Computed values

β-Si₃N₄(0001) surface with 6.0 NH₂ and 6.0 NH groups per nm², N atom (in a molecule with no bond to the surface; bonded to 2 C and Zr; accepting an H bond from N; one of 4 alike) of intact adsorbed Zr(NMe2)4, coverage 0.67 per nm² | PBEsol ΔSCF on r2SCAN+rVV10 geometries (remark: its lab check passed, but had no case like this) | core-level N 1s binding energy (from the vacuum level of the adsorbate-free surface, calibrated to one measured line): 402.30 eV | core-level N 1s binding-energy shift (relative to the substrate's own line): 1.75 eV